crystal, system, theory, remark, transition-state interatomic distance of the Ga–Ga bond made in the reaction [Å], TS distance between the Cl and N atoms that become bonded [Å], d(Ga–Cl) at the TS (bond cleaved) [Å], "νi(TS), lower bound [cm^-1]"
adsorbate-free GaN(11-20), "reaction GaCl3(g) → GaCl2* + Cl* (dissociative adsorption; GaCl2 goes to the Ga atom and Cl to the N atom) at two bonded surface atoms (bare Ga and bare N), periodic surface cell, 1.14 nm²", r²SCAN+rVV10, its electronic state is in doubt, 3.24, 2.06, 3.42, 274